{"compound": "trigonal Ge3W4Se3S8", "space_group": "P3, #143", "method": "r2SCAN+D4", "ΔHf [eV atom⁻¹]": -0.66}
{"compound": "cubic MgIn", "space_group": "Fd-3m, #227", "method": "DFT (r2SCAN)", "ΔHf [eV atom⁻¹]": -0.08}
{"compound": "orthorhombic ordered In0.5Ga0.5As0.5P0.5", "space_group": "I212121, #24", "method": "hybrid DFT (HSE06)", "ΔHf [eV atom⁻¹]": -0.40}
{"compound": "Na2CdGeO4", "space_group": "Pmn21", "method": "hybrid DFT (HSE06)", "ΔHf [eV atom⁻¹]": -1.65}
{"compound": "PdSiSe", "space_group": "P213", "method": "r2SCAN+rVV10", "ΔHf [eV atom⁻¹]": -0.43}
{"compound": "monoclinic YCuO2", "space_group": "P2/c, #13", "method": "r2SCAN+U", "ΔHf [eV atom⁻¹]": -2.66}
{"compound": "orthorhombic W5NiIr4", "space_group": "Pmma, #51", "method": "DFT (r2SCAN)", "ΔHf [eV atom⁻¹]": -0.23}
{"compound": "monoclinic Na3Sm4BiRh5Ta3O24", "space_group": "P21/m, #11", "method": "DFT (r2SCAN)", "ΔHf [eV atom⁻¹]": -2.42}
{"compound": "tetragonal Be2PdO3", "space_group": "P42/mmc, #131", "method": "DFT (r2SCAN)", "ΔHf [eV atom⁻¹]": -2.10}
{"compound": "rhombohedral CoSc3O6", "space_group": "R-3, #148", "method": "r2SCAN+rVV10", "ΔHf [eV atom⁻¹]": -3.26}
{"compound": "cubic CaAu5", "space_group": "F-43m, #216", "method": "DFT (r2SCAN)", "ΔHf [eV atom⁻¹]": -0.44}
{"compound": "trigonal NF3", "space_group": "P-3, #147", "method": "rev-vdW-DF2", "ΔHf [eV atom⁻¹]": -0.53}
{"compound": "monoclinic Ca2Te7O16", "space_group": "C2, #5", "method": "hybrid DFT (HSE06)", "ΔHf [eV atom⁻¹]": -1.32}
{"compound": "MgCd2GeTe2Se2", "space_group": "R3m", "method": "r2SCAN+rVV10", "ΔHf [eV atom⁻¹]": -0.65}
{"compound": "orthorhombic Ba2YGa", "space_group": "Cmcm, #63", "method": "DFT (r2SCAN)", "ΔHf [eV atom⁻¹]": -0.31}
{"compound": "orthorhombic Sr3Ti3O8", "space_group": "Cmmm, #65", "method": "DFT (r2SCAN)", "ΔHf [eV atom⁻¹]": -3.30}
{"compound": "Ti5Si3", "space_group": "I4/mcm", "measured": "Ti5Si3 (P63/mcm): formation enthalpy = -138.4 kcal/mol (298 K)", "method": "DFT (PBEsol)", "ΔHf [eV atom⁻¹]": -0.81}
{"compound": "rhombohedral CaMg3BiSb2Te", "space_group": "R-3m, #166", "method": "optB86b-vdW", "ΔHf [eV atom⁻¹]": -0.66}
{"compound": "orthorhombic Au2SnSb", "space_group": "Pmn21, #31", "method": "DFT (r2SCAN)", "ΔHf [eV atom⁻¹]": -0.08}
{"compound": "orthorhombic CsZn2AlTe4", "space_group": "Ama2, #40", "method": "HSEsol", "ΔHf [eV atom⁻¹]": -0.71}
{"compound": "rhombohedral Co3RuSi4", "space_group": "R3, #146", "method": "DFT (r2SCAN)", "ΔHf [eV atom⁻¹]": -0.50}
{"compound": "cubic TaMnCo2", "space_group": "Fm-3m, #225", "method": "DFT (r2SCAN)", "ΔHf [eV atom⁻¹]": -0.29}
{"compound": "orthorhombic ordered Hg0.5Zn0.5Te", "space_group": "Pna21, #33", "method": "hybrid DFT (HSE06)", "ΔHf [eV atom⁻¹]": -0.44}
{"compound": "trigonal BaMg2BiSb", "space_group": "P3m1, #156", "method": "DFT (r2SCAN)", "ΔHf [eV atom⁻¹]": -0.88}